Calculated properties

formula & space group & case & lab value & theory & result \\
\hline
W₅Ge & P4/nmm & (001) surface & - & r²SCAN & surface formation energy 1.21 J m-2 \\
FeAsO4 & P-1 & - & FeAsO4 (monoclinic, P21/c): density 4.32 g/cm³ (single crystal, specific gravity) & r2SCAN+U & D_calc 3.92 g/cc; signed distance to the hull of all other phases (positive above) -31 meV atom⁻¹ \\